{"formula": "Si dangling bond back-bonded to three Si atoms near the HfSiO₄/Si(001) interface", "case": "0.5 Å into the Si from interface 2, the lower (001) face of Si against HfSiO4, total charge 0, reaction: Si• + HF → Si-F + H", "xc": "r2SCAN meta-GGA", "remark": "one path at one site in one model; the released atom ends up bonded, not free; not checked against measurements", "energy of the initial state relative to the neutral dangling bond alone and HF in the gas [eV]": -0.41, "energy of the transition state relative to the neutral dangling bond alone and HF in the gas [eV]": 1.00, "energy of the final state relative to the neutral dangling bond alone and HF in the gas [eV]": -0.69}
{"formula": "Ge dangling bond with two Ge and one Si back-bond near the SiO₂/Si₀.₂₅Ge₀.₇₅(001) interface, the Si₀.₂₅Ge₀.₇₅ relaxed", "case": "0.5 Å into the Si0.25Ge0.75 from interface 2, total charge 0, reaction: Ge• + HF → Ge-F + H", "xc": "RPBE", "remark": "one path at one site in one model; not checked against measurements", "energy of the initial state relative to the neutral dangling bond alone and HF in the gas [eV]": 0.00, "energy of the final state relative to the neutral dangling bond alone and HF in the gas [eV]": 1.64, "reaction energy from separated reactants to separated products [eV]": 1.49}
{"formula": "•Si≡Si3 defect near the SiO₂/Si(001) interface in model 3", "case": "0.8 Å into the Si from interface 2, total charge 0, reaction: Si• + HF → Si-F + H", "xc": "HSE06 hybrid DFT", "remark": "one path at one site in one model; the released atom ends up bonded, not free; not checked against measurements", "energy of the initial state relative to the neutral dangling bond alone and HF in the gas [eV]": 0.04, "energy of the transition state relative to the neutral dangling bond alone and HF in the gas [eV]": 1.14}
{"formula": "Ge dangling bond back-bonded to three Ge atoms near the GeO₂/Ge(001) interface", "case": "1.5 Å into the Ge from interface 2, total charge 0, reaction: Ge• + HF → Ge-F + H", "xc": "r²SCAN+rVV10", "remark": "one path at one site in one model; the released atom ends up bonded, not free; not checked against measurements", "energy of the initial state relative to the neutral dangling bond alone and HF in the gas [eV]": -0.50, "energy of the transition state relative to the neutral dangling bond alone and HF in the gas [eV]": 1.08, "energy of the final state relative to the neutral dangling bond alone and HF in the gas [eV]": 0.61}